First-principles data

[r²SCAN+rVV10] a 6-atom Ir cluster on Cu(100), lowest flat-lying form: closest Ir···Ir contact within the cluster = 2.44 Å, distance to the nearest surface Cu atom = 2.51 Å, total Bader charge of the cluster = -1.45 e, net spin magnetization of the cluster by Hirshfeld partitioning = 2.0 μ_B, adhesion energy relative to the free cluster frozen in its supported geometry (positive = bound) = 15.86 eV
[r²SCAN+rVV10] Ir_2 cluster on α-cristobalite SiO2(101) (2.4 OSiMe3/nm², 2.4 OH/nm²), lowest-energy 3D or upright configuration (remark: may include a change of the surface itself; an atom lies within the surface): closest Ir···Ir contact within the cluster = 2.21 Å, distance to the nearest surface O atom = 2.22 Å, total Bader charge of the cluster = 0.04 e, net spin magnetization of the cluster by Hirshfeld partitioning = 3.8 μ_B, adhesion energy relative to the free cluster frozen in its supported geometry (positive = bound) = 1.50 eV
[r²SCAN+rVV10] Ir_6 on TiN(111) with the next N plane completely substituted by NH groups, lowest-energy 3D or upright configuration (remark: an idealized termination): closest Ir···Ir contact within the cluster = 2.32 Å, distance to the nearest surface N atom = 2.10 Å, total Bader charge of the cluster = 0.28 e, net spin magnetization of the cluster by Hirshfeld partitioning = 4.6 μ_B, adhesion energy relative to the free cluster frozen in its supported geometry (positive = bound) = 4.16 eV
[r²SCAN+rVV10] a 2-atom Ir cluster on hydroxylated α-Al2O3(0001), with 15.3 bridging OH per nm², lowest heaped or upright form: closest Ir···Ir contact within the cluster = 2.23 Å, distance to the nearest surface O atom = 2.12 Å, total Bader charge of the cluster = -0.08 e, net spin magnetization of the cluster by Hirshfeld partitioning = 3.9 μ_B, adhesion energy relative to the free cluster frozen in its supported geometry (positive = bound) = 1.99 eV
[GGA-PBEsol] 5-atom iridium nucleus on the clean RuO2(110) surface, lowest-energy 3D or upright configuration (remark: the slab's magnetism may be an artefact): closest Ir···Ir contact within the cluster = 2.38 Å, distance to the nearest surface O atom = 1.93 Å, total Bader charge of the cluster = 1.49 e, net spin magnetization of the cluster by Hirshfeld partitioning = 0.0 μ_B, adhesion energy relative to the free cluster frozen in its supported geometry (positive = bound) = 11.05 eV
[r²SCAN+rVV10] a 5-atom Ir cluster on bare ZrN(100), lowest flat-lying form (remark: the flat form isn't level): closest Ir···Ir contact within the cluster = 2.49 Å, distance to the nearest surface N atom = 1.96 Å, total Bader charge of the cluster = -3.19 e, net spin magnetization of the cluster by Hirshfeld partitioning = 0.0 μ_B, adhesion energy relative to the free cluster frozen in its supported geometry (positive = bound) = 16.78 eV
[r²SCAN+rVV10] clean m-HfO2(-111) surface with an adsorbed Ir_3 cluster, most stable isomer lying flat on the surface: closest Ir···Ir contact within the cluster = 2.48 Å, distance to the nearest surface O atom = 2.04 Å, total Bader charge of the cluster = -0.08 e, net spin magnetization of the cluster by Hirshfeld partitioning = 1.0 μ_B, adhesion energy relative to the free cluster frozen in its supported geometry (positive = bound) = 5.84 eV
[GGA-PBEsol] Ir3/Rh(111), most stable isomer lying flat on the surface: closest Ir···Ir contact within the cluster = 2.41 Å, distance to the nearest surface Rh atom = 2.43 Å, total Bader charge of the cluster = -0.28 e, net spin magnetization of the cluster by Hirshfeld partitioning = 0.0 μ_B, adhesion energy relative to the free cluster frozen in its supported geometry (positive = bound) = 11.19 eV
[r²SCAN+rVV10] iridium cluster (n = 2) on a monolayer MoSe2 support, most stable isomer lying flat on the surface (remark: the flat form isn't level): closest Ir···Ir contact within the cluster = 2.42 Å, distance to the nearest surface Se atom = 2.32 Å, total Bader charge of the cluster = -0.11 e, net spin magnetization of the cluster by Hirshfeld partitioning = 1.6 μ_B, adhesion energy relative to the free cluster frozen in its supported geometry (positive = bound) = 2.81 eV
[GGA-PBEsol] 2-atom iridium nucleus on the clean RuAl(110) surface, most stable isomer lying flat on the surface: closest Ir···Ir contact within the cluster = 2.48 Å, distance to the nearest surface Al atom = 2.38 Å, total Bader charge of the cluster = -1.19 e, net spin magnetization of the cluster by Hirshfeld partitioning = 0.0 μ_B, adhesion energy relative to the free cluster frozen in its supported geometry (positive = bound) = 10.06 eV
[r²SCAN+rVV10] Ir ad-cluster of 6 atoms on a freestanding MoS2 sheet one layer thick, lacking one in 16 of its top S atoms, most stable isomer lying flat on the surface (remark: the flat form isn't level): closest Ir···Ir contact within the cluster = 2.45 Å, distance to the nearest surface S atom = 2.18 Å, total Bader charge of the cluster = 0.12 e, net spin magnetization of the cluster by Hirshfeld partitioning = 3.4 μ_B, adhesion energy relative to the free cluster frozen in its supported geometry (positive = bound) = 9.49 eV
[r²SCAN+rVV10] a 2-atom Ir cluster on bare hexagonal La2O3(0001), lowest form found, including any reaction with the surface (remark: may include a change of the surface itself; it reacts with the surface, and a lower structure may well be missing): closest Ir···Ir contact within the cluster = 2.27 Å, distance to the nearest surface O atom = 1.85 Å, total Bader charge of the cluster = -0.33 e, net spin magnetization of the cluster by Hirshfeld partitioning = 0.0 μ_B, adhesion energy relative to the free cluster frozen in its supported geometry (positive = bound) = 4.29 eV